Calculated properties

formula  system  theory  remark  half the slab's total excess 2D stress perpendicular to the 5.22 Å lattice vector (tensile positive) [N/m]  excess shear stress abs(σ12) per slab surface (axis 1 along the 5.22 Å lattice vector) [N/m]
freestanding (011)-oriented HfO₂ thin film 8 cation layers thick, cut from the ferroelectric orthorhombic Pca2_1 phase  polar axis c, with 3 × (O replaced by 2 F) on each face per 37 Å² cell  r²SCAN+rVV10  not checked against measurements; includes the effect of the field from its faces' net charge  -1.54  0.08